Simulation summary

At the r²SCAN+rVV10 level, the (010) orthorhombic HgSnSe surface (Cmme) (outermost layer a half-occupied layer of Hg, subsurface SnSe) shows a directionally averaged tensile surface stress of -0.2 N/m.